[r²SCAN] TlPbLaF6 (P-6): heat of formation = -3.26 eV per atom
[r²SCAN] LaCoGe (P4/nmm), no spin: heat of formation = -0.54 eV per atom
[r²SCAN] Y6WO12 (R-3): heat of formation = -3.63 eV per atom; vs expt.: formation enthalpy = -6694 kJ/mol
[r²SCAN] Mn5Fe13Ga7Ge3 (Pmm2): heat of formation = -0.12 eV per atom